DFT results

[PBE+D3] cadmium diarsenide (I4_122), -2.4% biaxial strain in the (001) plane, other dimensions held: energy relative to the unstrained cell = 7.952 meV/atom, mean in-plane stress, positive in tension = -2.204 GPa